DFT results

Compound; Space group; Case; Functional; Surface energy [J/m²]
In2HfCl2Br4; C2/m; (001) surface, 17.9 Å film; DFT-HSE06; 0.03